Q: What does r2SCAN+U give for NiGeRuO5 (space group P-1)?
A: The density is 5.87 g/cm^3 and the signed distance to the hull of all other phases (positive above) is 128 meV atom⁻¹.

Task: estimate the r2SCAN+rVV10 result for CoRh2Sb3 (space group Pnma) (no spin).
Answer: mean atomic volume 18 A^3/atom

Q: What does r2SCAN+U give for a (132) slab of LiFeP2O7 (space group C2)?
A: The surface energy per unit area is 0.9 J/m^2.

Task: estimate the GGA-PBEsol result for Ti3NiCu2 (space group P-3m1).
Answer: density 6.67 g/cm^3 and density of states at the Fermi energy 1.53 per eV per atom